{"formula": "MgGaAlSe2STe", "sg": "P1", "xc": "DD-r2SCANH", "calculated energy band gap [eV]": 3.4}
{"formula": "AlGa3S4F4", "sg": "P3m1", "xc": "HSE06+D3(BJ)", "E_form [eV per atom]": -1.8}
{"formula": "ScIn2N3", "sg": "Immm", "xc": "DFT-r2SCAN", "harmonic average of the effective mass of holes over crystal directions [m0]": 0.453}
{"formula": "Pb5Mg2S5Se2", "sg": "R3m", "xc": "MACE-MPA-0 (machine-learned potential)", "isotropic shear modulus μ (Hill approximation) [GPa]": 25.35, "VRH Young's modulus [GPa]": 65.50, "C11 [GPa]": 79.17, "C12 [GPa]": 34.67, "C13 [GPa]": 40.45, "C33 [GPa]": 83.51}
{"formula": "Au3In", "sg": "Pmmn", "case": "[001] axis strained uniaxially by -3%", "xc": "DFT-HSE06", "remark": "without LO-TO splitting", "maximum zone-center phonon frequency (no LO-TO splitting) [cm^-1]": 147}
{"formula": "RbAuSe", "sg": "Cmcm", "xc": "r2SCAN+D3(BJ)", "calculated energy band gap [eV]": 2.2}
{"formula": "CdSc2SeTe3", "sg": "P1", "xc": "PET-OMat-S (machine-learned potential)", "frequency of the lowest Γ-point optical mode (negative values denote imaginary frequencies) [cm^-1]": 37.54}
{"formula": "Rb2TiCl2Br4", "sg": "C2/m", "xc": "DFT-HSE06", "calculated energy band gap [eV]": 2.8}